Simulation summary

Crystal; Case; Theory; Remark; Aluminum–carbon bond length [Å]; Length of the shortest bond from aluminum to surface oxygen [Å]; Largest Al(adsorbate)–O(surface) bond distance [Å]; Vertical distance above the highest heavy atom of the adsorbate-free surface [Å]
Ge(100)(2×1) with 0.5 ML OH and 0.5 ML H paired on each dimer, with OH confined to one side of the row; "Al atom (in C2H6Al; bonded to 2 C, and to 2 O of the surface) of the adsorbed product of the step O-H* + AlMe3 → O-AlMe2* + CH4, coverage 0.78 per nm²"; r²SCAN+rVV10; the product may have lower forms; 1.96; 1.76; 1.97; 1.0